Calculated properties

PBEsol gives the (110) surface of CrNb (Pm-3m, No. 221) (8.7 Å film) a surface energy per unit area of 2.80 J m⁻².
r2SCAN gives Au incorporated on the Zn sublattice (AuZn) in Zn2IrMg2 (C2/c, No. 15) (1 in 12) a density of states N(E) averaged over approximately EF ± 0.4 eV of 0.318 states/eV per atom.
optB86b-vdW gives Pt4RhPdTa6 (I4/mmm, No. 139) (remark: doubtful: it includes the strain energy of another functional's geometry) an excess enthalpy over a mechanical mixture of P4/mmm Ta3RhPt2 and P4/mmm Ta3PdPt2 of -0.764 meV per atom.
PBEsol predicts that Pd7Ge (Fm-3m) has a density of states N(E) averaged over approximately EF ± 0.4 eV of 1.116 states/eV per atom.
r2SCAN predicts that Li3Si (Immm) has a density of states N(E) averaged over approximately EF ± 0.4 eV of 0.322 states/eV per atom.
HSE06 gives a neutral O interstitial (O_i) in murdochite-type MnMg6O8 (30-atom cell) a max. displacement of host atoms of 0.441 angstrom.
HSE06 predicts that the (100) surface of AlB2P2As (I-4m2, No. 119) (3.4 Å film) has an electron affinity of 3.56 eV.
LC-ωPBE gives Zn4SiGe3O12 (R3, No. 146) a calculated electronic band gap of 9.85 eV.